First-principles data

formula, symmetry, case, observed, method, result
V3O7(OH), "P21/m, no. 11", -, -, r2SCAN+U, ρ_calc 3.40 g cm⁻³; ΔE vs. competing phases 32 meV per atom
Y2GeP, Cmcm, -, -, HSE06 hybrid DFT, ρ_calc 5.12 g cm⁻³; ΔE vs. competing phases 10 meV per atom
Mg2CoGa3, "Cmcm, no. 63", -, -, r2SCAN meta-GGA, ρ_calc 5.60 g cm⁻³; ΔE vs. competing phases 27 meV per atom; E_coh 2.95 eV per atom; DOS at EF 0.35 per eV per atom
Zn2NCl, Pna21, -, -, r2SCAN meta-GGA, ρ_calc 4.44 g cm⁻³; ΔE vs. competing phases -109 meV per atom; E_coh 2.90 eV per atom
ZrCo2Si2, I4/mmm, -, -, r2SCAN meta-GGA, ρ_calc 6.63 g cm⁻³; ΔE vs. competing phases -55 meV per atom; DOS at EF 0.42 per eV per atom
In4SnSe4, "Pa-3, no. 205", -, -, r2SCAN+rVV10, ρ_calc 5.70 g cm⁻³; ΔE vs. competing phases -17 meV per atom; E_coh 3.36 eV per atom
Li2PdH2, "I4/mmm, no. 139", -, -, r2SCAN+rVV10, ρ_calc 4.21 g cm⁻³; ΔE vs. competing phases -20 meV per atom; E_coh 2.92 eV per atom; DOS at EF 0.07 per eV per atom
Fe2CoAl, "P4/nmm, no. 129", -, -, r2SCAN meta-GGA, ρ_calc 7.02 g cm⁻³; ΔE vs. competing phases 32 meV per atom; E_coh 4.67 eV per atom; DOS at EF 0.43 per eV per atom
Cs6TiS4, "P63mc, no. 186", -, -, r2SCAN+rVV10, ρ_calc 3.88 g cm⁻³; ΔE vs. competing phases 32 meV per atom; E_coh 3.32 eV per atom
CaPdAu2, "P4/mmm, no. 123", treated as non-magnetic, -, r2SCAN meta-GGA, ρ_calc 12.17 g cm⁻³; E_coh 3.87 eV per atom; DOS at EF 0.231 per eV per atom
Sc2Ti2O7, "C2/m, no. 12", -, -, r2SCAN+U+rVV10, ρ_calc 3.45 g cm⁻³; ΔE vs. competing phases 35 meV per atom
Ag3Al, "Fm-3m, no. 225", -, "Ag3Al (Mn type (cP20), P4332): density 8.7 g/cm³", r2SCAN meta-GGA, ρ_calc 8.71 g cm⁻³; ΔE vs. competing phases 51 meV per atom; E_coh 3.06 eV per atom; DOS at EF 0.25 per eV per atom
AgHg2AlTe4, "I-42m, no. 121", -, -, r2SCAN meta-GGA, ρ_calc 6.59 g cm⁻³; ΔE vs. competing phases 2 meV per atom; E_coh 2.37 eV per atom
KCo2P2, "I4/mmm, no. 139", -, -, r2SCAN meta-GGA, ρ_calc 4.17 g cm⁻³; ΔE vs. competing phases -85 meV per atom; E_coh 3.99 eV per atom; DOS at EF 0.33 per eV per atom
Sr3As4, Fdd2, -, -, r2SCAN+rVV10, ρ_calc 4.72 g cm⁻³; ΔE vs. competing phases -11 meV per atom; E_coh 3.75 eV per atom
Ca2LaSnN, "P4/mmm, no. 123", -, -, HSE06 hybrid DFT, ρ_calc 4.77 g cm⁻³; ΔE vs. competing phases -76 meV per atom
PrGeO, "R-3m, no. 166", -, -, r2SCAN+rVV10, ρ_calc 6.49 g cm⁻³; ΔE vs. competing phases -16 meV per atom
HoTiFe8Co3, "Imm2, no. 44", -, -, r2SCAN meta-GGA, ρ_calc 8.16 g cm⁻³; ΔE vs. competing phases 95 meV per atom; DOS at EF 0.45 per eV per atom
Sc3AsSe2, "Immm, no. 71", -, -, r2SCAN meta-GGA, ρ_calc 4.97 g cm⁻³; ΔE vs. competing phases 6 meV per atom; DOS at EF 0.49 per eV per atom
DyCo2Ge2, "I4/mmm, no. 139", -, -, r2SCAN meta-GGA, ρ_calc 9.01 g cm⁻³; ΔE vs. competing phases -66 meV per atom; DOS at EF 0.49 per eV per atom
Ca3Ac2Ge4, "P21/c, no. 14", -, -, r2SCAN meta-GGA, ρ_calc 5.69 g cm⁻³; ΔE vs. competing phases -72 meV per atom; E_coh 4.07 eV per atom
Cu2HgO4, "I41/a, no. 88", -, -, r2SCAN+U, ρ_calc 8.38 g cm⁻³; ΔE vs. competing phases 63 meV per atom
shcherbinaite (V2O5), -, -, "density 3.357 g/cm³, cohesive energy 5.68 eV per atom (atomization enthalpy at 298 K, from measured heats, thermochemical cycle)", r2SCAN meta-GGA, ρ_calc 3.39 g cm⁻³; ΔE vs. competing phases 12 meV per atom; E_coh 5.83 eV per atom
Heusler Cu2HfAl, "Fm-3m, no. 225", -, -, r2SCAN meta-GGA, ρ_calc 9.49 g cm⁻³; ΔE vs. competing phases 10 meV per atom; E_coh 4.82 eV per atom; DOS at EF 0.28 per eV per atom